First-principles data

* monoclinic AgMgF₄ in P2₁/c, neutral antisite Mg on the Ag sublattice (Mg_Ag), 24 atoms per supercell, pure elements as reference: DFT (r2SCAN) (remark: doubtful: it includes the strain energy of another functional's geometry) formation energy -7.35 eV
* tetragonal AlInLi₂Se₄ in I4̄2m, neutral Cu at an interstitial site (Cuᵢ), 40 atoms per supercell, pure elements as reference: DFT (PBEsol) formation energy 1.47 eV
* In3Al3P5Sb in Cm, neutral Al vacancy (next to 3 P and 1 Sb), 36-atom cell, from the pure elements: DFT (PBEsol) formation energy 2.81 eV
* tetragonal SnGaMg₅ in P4/mmm, neutral antisite Ga on the Sn sublattice (Ga_Sn), 28 atoms per supercell, pure elements as reference: rMS-RPBEl (remark: doubtful: it includes the strain energy of another functional's geometry) formation energy 0.22 eV
* orthorhombic MoW₃S₂Te₆ in Pmm2, neutral vacancy on the W sublattice (V_W) (site 3 of 3), 24 atoms per supercell, pure elements as reference: r2SCAN+rVV10 formation energy 2.38 eV
* cubic BiAg₄Sb in F4̄3m, neutral vacancy on the Ag sublattice (V_Ag), 24 atoms per supercell, pure elements as reference: TM (remark: doubtful: it includes the strain energy of another functional's geometry) formation energy 1.01 eV
* Cd2SnBr6 in C2/m, neutral Sn-on-Cd antisite, 36-atom cell, from the pure elements: HSE06+D3(BJ) (remark: doubtful: it includes the strain energy of another functional's geometry) formation energy 0.63 eV
* tetragonal CoCuAs in P4/nmm, neutral vacancy on the As sublattice (V_As), 24 atoms per supercell, pure elements as reference: PET-OMat-S (machine-learned potential) formation energy 2.03 eV